With r2SCAN+D3(BJ), we obtain for InGaS2Te (Cc) a mean electronic relative permittivity of 6.336 and a long-wavelength refractive index (mean over directions) of 2.517.
With PBEsol, we obtain for Cs2PbCl4Br2 (#139) (remark: doubtful) a mean electronic relative permittivity of 3.710 and a long-wavelength refractive index (mean over directions) of 1.926.
Calculations on ordered Sr0.75Ca0.25S (#65) with PBEsol yield a mean electronic relative permittivity of 4.943 and a long-wavelength refractive index (mean over directions) of 2.223.
With PBEsol, we obtain for RbTaSe2 (rubidium tantalum selenide) (#187) (remark: doubtful) a mean electronic relative permittivity of 12.34 and a long-wavelength refractive index (mean over directions) of 3.513.
With PBEsol, we obtain for Mg2SnGeAsP3 (#1) (remark: doubtful) a mean electronic relative permittivity of 10.17 and a long-wavelength refractive index (mean over directions) of 3.190.
With LDA, we obtain for CaMgSn2O6 (calcium magnesium tin oxide) (#146) a mean electronic relative permittivity of 3.889, a long-wavelength refractive index (mean over directions) of 1.972 and a birefringence (extraordinary less ordinary index) of -0.106.
With r2SCAN+D3(BJ)-ATM, we obtain for AlIn2GaS2Se4 (P1) a mean electronic relative permittivity of 5.966 and a long-wavelength refractive index (mean over directions) of 2.443.
With r2SCAN+D3(BJ), we obtain for RbK2LaBr6 (rubidium potassium lanthanum bromide) (#146) (-0.5% biaxial strain in the (0001) plane) a mean electronic relative permittivity of 2.551, a long-wavelength refractive index (mean over directions) of 1.597 and a birefringence (extraordinary less ordinary index) of -0.001.
With r2SCAN, we obtain for Rb2TeI6 (Fm-3m) a mean electronic relative permittivity of 4.885, a long-wavelength refractive index (mean over directions) of 2.210 and a birefringence (extraordinary less ordinary index) of 0.000.
Calculations on Cs2KNaOI2 (#71) with r2SCAN yield a mean electronic relative permittivity of 2.977 and a long-wavelength refractive index (mean over directions) of 1.725.
Calculations on Ga2BP3 (Cmc21) with r2SCAN yield a mean electronic relative permittivity of 9.736 and a long-wavelength refractive index (mean over directions) of 3.120.
With PBEsol, we obtain for PbCd4TeSe4 (#8) a mean electronic relative permittivity of 7.960 and a long-wavelength refractive index (mean over directions) of 2.821.
Calculations on TlAsF6 (#166) (on the lattice of TlSbF6) with r2SCAN yield a mean electronic relative permittivity of 2.219, a long-wavelength refractive index (mean over directions) of 1.490 and a birefringence (extraordinary less ordinary index) of 0.025.
With PBEsol, we obtain for ZnTe (zinc telluride) (#156) (remark: doubtful) a mean electronic relative permittivity of 8.915 and a long-wavelength refractive index (mean over directions) of 2.986. Experimentally, ZnTe (F-43m) has a refractive index of 2.76 (at 1240 nm, 298 K). Experimentally, ZnTe (sphalerite, F-43m) has an electronic permittivity of 7.28.
With PBEsol, we obtain for zinc-blende CdS (#216) (remark: doubtful) a mean electronic relative permittivity of 6.422 and a long-wavelength refractive index (mean over directions) of 2.534. When CdS (F-43m) is measured, the electronic permittivity is 5.27 (zincblende) and the refractive index is 2.5 (hawleyite, at 589 nm).
With PBEsol, we obtain for Ga3Al5As4P4 (#160) (remark: doubtful) a mean electronic relative permittivity of 10.01, a mean lattice thermal conductivity at 300 K of 25.78 W/(m K), a lattice thermal conductivity across the c axis at 300 K of 31.43 W/(m K), a lattice thermal conductivity along the c axis at 300 K of 14.47 W/(m K), a mean lattice thermal conductivity at 300 K with a single isotope of each element of 26.06 W/(m K) and a long-wavelength refractive index (mean over directions) of 3.164.